Simulation summary

adsorbate-free Ge(100) with buckled Ge-Ge dimers in a p(2×2) arrangement, surface Ge atom (bonded to 3 Ge, and to Ga of the adsorbate; 0.2 Å below the adsorbate-free surface's top heavy atom; one of 2 alike) beside reacted GaEt3 (split into C4H10Ga (on Ge) and C2H5 (on Ge)), coverage 0.78 × 10¹⁴ cm⁻² by r2SCAN+rVV10 (remark: other products may be lower) → shortest bond length Ge-Ge 2.47 Å, longest bond length Ge-Ge 2.53 Å, bond length Ge-Ga (to the adsorbate) 2.61 Å